{"compound": "BaCoNiP₂", "system": "thin (100)-oriented layer, ~8 Å thick, outermost Ba replaced by Sr", "method": "r²SCAN", "DOS near EF (about ±0.2 eV) [states/eV per atom]": 0.562}
{"compound": "HfPdZn2", "space_group": "F-43m", "method": "MS-PBEl", "DOS near EF (about ±0.2 eV) [states/eV per atom]": 0.393, "average Fermi velocity [10⁵ m/s]": 5.000}
{"compound": "Ta5Co", "space_group": "Cmmm", "method": "r²SCAN", "DOS near EF (about ±0.2 eV) [states/eV per atom]": 0.863}
{"compound": "Ti₅Te(100) surface", "space_group": "#65", "system": "6.0 Å thick", "method": "HSE03", "DOS near EF (about ±0.2 eV) [states/eV per atom]": 1.007}
{"compound": "RhNiCuGa", "system": "(110) film, about 8 Å thick, with Ag for the outermost Cu", "method": "r²SCAN", "remark": "doubtful", "DOS near EF (about ±0.2 eV) [states/eV per atom]": 0.634}
{"compound": "Ta₃TiVC₅(110) surface", "space_group": "#107", "system": "4.4 Å thick", "method": "GGA-PBEsol", "DOS near EF (about ±0.2 eV) [states/eV per atom]": 0.439}
{"compound": "Ti₂Co(101) surface", "space_group": "#139", "system": "11.3 Å thick", "method": "BEEF-vdW", "DOS near EF (about ±0.2 eV) [states/eV per atom]": 1.014, "spin polarization P close to the Fermi level [%]": 0.84, "max. atomic spin moment ms [Bohr magnetons]": 0.365}
{"compound": "RhCoPt₂(10-10) surface", "space_group": "#166", "system": "7.8 Å thick", "method": "r²SCAN", "DOS near EF (about ±0.2 eV) [states/eV per atom]": 1.079, "spin polarization P close to the Fermi level [%]": -36.37, "max. atomic spin moment ms [Bohr magnetons]": 2.293}